Computed values

When the N<sub>O</sub>–V<sub>O</sub> center in cuprite (Cu<sub>2</sub>O) (-1 charge state, slightly distorted from C3v to Cs) is calculated with PBEsol at r²SCAN's lattice (remark: the structure may be metastable in r2SCAN), the average N–Cu bond length over 4 bonds to the defect N is 1.803 angstrom.